Simulation summary

ScAlN2(010) [wurtzite (10-10)] grown on MnS(100) by r²SCAN+rVV10 -> work of separation W_sep 1.58 J/m², shortest nearest-neighbor distance across the interface 2.00 angstrom, interface dipole Δ -1.34 eV